Simulation summary

Ta3InO9 (C2/c, no. 15)
functional: HSE06
formation enthalpy: -2.54 eV per atom

InZn2NaTe4 (I-42m, no. 121)
functional: HSE06+D3
formation enthalpy: -0.54 eV per atom